DFT results

crystal & space group & theory & calculated band gap [eV] \\
\hline
CuMo$_4$Nb$_5$ & P4/mmm, no. 123 & HSE06 & 0.0 \\